DFT results

Calculations on the (11-20) facet of Ni3Cu (R-3m, no. 166) (thickness t = 4.9 Å) with hybrid DFT (HSE06) (remark: doubtful) yield a workfunction of 4.16 eV.
Calculations on the (11-20) facet of IrRhNi2Al4 (R-3m, no. 166) (thickness t = 8.3 Å) with r2SCAN+rVV10 yield a workfunction of 4.99 eV.
Calculations on the (0001) facet of IrCo2Al4 (R-3m, no. 166) (thickness t = 19.4 Å) with DFT (r2SCAN) yield a workfunction of 4.60 eV.
Calculations on the (0 0 1) facet of Ta3Mo (Imma, no. 74) (thickness t = 9.2 Å) with hybrid DFT (HSE06) yield a workfunction of 5.01 eV.
Calculations on the (0 1 0) facet of Ti3Ru3Ni2Al2 (Amm2, no. 38) (thickness t = 6.2 Å) with WC yield a workfunction of 4.24 eV.
Calculations on the (1 0 0) facet of ZrNiCuSi2 (I-4m2, no. 119) (thickness t = 3.7 Å) with DFT (LDA) yield a workfunction of 4.22 eV.
Calculations on the (1 1 0) facet of NbPt2 (Immm, no. 71) (thickness t = 9.1 Å) with DFT (r2SCAN) yield a workfunction of 4.82 eV.
Calculations on the (101) surface of Ti6CSb2 (Fm-3m) (4.8 Å film) with BEEF-vdW yield a workfunction of 4.20 eV.